First-principles data

Crystal	Case	Method	Remark	Total energy relative to the ferroelectric orthorhombic phase (Pca21) [meV per formula unit]
antipolar o-Hf$_{0.25}$Zr$_{0.75}$O$_2$ (Pbca) with 3.12% Sr cation substitution compensated by 1.56% vacancies on the O sublattice	unstressed, disorder represented by a single Zr$_{24}$Hf$_7$SrO$_{63}$ quasirandom cell	GGA-PBEsol	not checked against measurements	-11.9
Hf$_{0.5}$Zr$_{0.5}$O$_2$ in the orthorhombic Pbcn structure with 6.25% Ba and 12.5% Nb substitution on the cation sublattice	unstressed, disorder represented by a single Hf$_{13}$Zr$_{13}$Nb$_4$Ba$_2$O$_{64}$ quasirandom cell	r²SCAN	not checked against measurements	-20.4
non-polar orthorhombic (Pbcn) Hf0.5Zr0.5O2 with C on 3.12% of the anion sites and compensating vacancies on 3.12% of the O sites	unstressed, disorder represented by a single Hf$_{16}$Zr$_{16}$C$_2$O$_{60}$ quasirandom cell	r²SCAN	not checked against measurements	129.1
non-polar orthorhombic (Pbcn) ZrO2 with Se on 6.25% of the anion sites	Zr$_{32}$O$_{60}$Se$_4$ cell at its equilibrium lattice parameters	r²SCAN	not checked against measurements	11.9
antipolar orthorhombic (Pbca) ZrO2 with N on 3.12% of the anion sites and H on 3.12% of the anion sites	stress-free, Zr32O60N2H2 cell	LDA	not checked against measurements	-10.9
cation-anion co-doped m-Hf$_{0.5}$Zr$_{0.5}$O$_2$ (P21/c), La on 3.12% of cation sites, F on 1.56% of anion sites	unstressed, disorder represented by a single Zr$_{16}$Hf$_{15}$LaO$_{63}$F quasirandom cell	LDA	not checked against measurements	-35.8
gadolinium-doped tetragonal Hf$_{0.25}$Zr$_{0.75}$O$_2$ (space group P42/nmc) with Gd on 6.25% of its cation sites and compensating vacancies on 1.56% of its O sites	unstressed, disorder represented by a single Zr$_{23}$Hf$_7$Gd$_2$O$_{63}$ quasirandom cell	r²SCAN+rVV10	this method missed its lab check	7.6
non-polar orthorhombic (Pbcn) HfO2 with La on 6.25% of the cation sites and V on 6.25% of the cation sites	stress-free, one quasi-random Hf28La2V2O64 cell	r²SCAN	not checked against measurements	-5.6